## rhombohedral AuSn2Bi(11-20) (R3m), 4.3 Å film
r²SCAN results
remark: doubtful
density of states within about 0.2 eV of the Fermi level: 0.554 states/eV per atom

## monoclinic Mo2Co3Rh3 (Pm)
MACE-MPA-0 (machine-learned potential) results
bulk modulus: 262 GPa

## rhombohedral NaHgF3 (R3c), neutral vacancy on the Na sublattice, 40-atom cell
r²SCAN results
mean outward shift of the defect site's first shell of neighbours: 0.218 Å
largest shift of a host atom: 0.339 Å

## wolframite-type MgMoO4, Te-for-Mo substitution, 25% Te
HSE06 results
lattice constant a: 4.690 Å
lattice constant b: 5.668 Å
lattice constant c: 4.916 Å
mean distance from the doped site to its 4 nearest neighbours: 1.889 Å
change in volume per atom: 0.357 %

## Si2GeSn (Ama2), (100) surface, 12.1 Å film, hydrogen-capped
HSE06 results
calculated band gap: 1.3 eV

## InAlS2 (Pnma)
HSE06 results
calculated widest gap near the Fermi level: 1.373 eV
calculated gap between filled and empty levels: 1.373 eV

## Nb10Sn7 (P-31m), Cd substituting for Sn (6-fold site), 1 in 14
HSE06 results
density of states within about 0.4 eV of the Fermi level: 0.443 states/eV per atom

## KNaZnO2 (C2/c), (110) surface, 9.7 Å film
HSE06 results
ionization potential: 3.7 eV